Formula	Case	Method	Remark	Result
(0001) surface of β-Si₃N₄ with NH₂ and NH coverages of 6.0 and 6.0 nm⁻²	C atom (in a molecule with no bond to the surface; bonded to 2 H, N and C; one of 4 alike) of intact adsorbed Zr(NEtMe)4, adsorption density 0.67 nm⁻²	r²SCAN ΔSCF on r²SCAN+rVV10 geometries	not checked against measurements	C 1s XPS binding-energy shift from gaseous TEMAZ C bonded to 2 H, N and C -0.59 eV; initial-state part of the C 1s shift (relative to C bonded to 2 H, N and C in gaseous Zr(NEtMe)4) 0.20 eV; final-state (screening) part of the C 1s shift (relative to C bonded to 2 H, N and C in gaseous Zr(NEtMe)4) -0.79 eV
the first intermediate in the aqueous cleavage of the B-O bond of B(OH)F-OSi(OH)3 (a cluster model of borosilicate glass) by HF with HCl	3 further explicit waters, etchant at 1 mol/L, its parts already together, associative path; at this point: adduct	B3LYP-D4/C-PCM	-	interatomic distance r(B-O) for the bond to the departing group 1.438 Å